DFT results

amorphous InGaZnO4 of low density (5.24 g/cm³), Ga atom (bonded to 4 O; 3.06 Å from the defect) at interstitial H (charge -1; as H on metal; nearest metals In at 1.9 Å, In at 2.1 Å, Ga at 3.1 Å, Ga at 3.1 Å and Zn at 3.4 Å); LAK on r2SCAN geometries (remark: such values missed their lab check; a learned potential made the glass; usually not the lowest form at this charge); nuclear quadrupole coupling constant C_Q of ⁷¹Ga: 9.1 MHz